First-principles data

Compound, Space group, Case, Functional, Remark, Total spin magnetic moment of the cell [Bohr magnetons], Maximum spin magnetic moment on a single atom [Bohr magnetons]
O2 Ti1, "Cmmm, #65", "substitutional Bi on the Ti site (BiTi) (site 2 of 2), (110)-oriented, in-plane biaxial strain of +3%, 1 of 8 sites doped", LDA, doubtful, 0.428, 0.050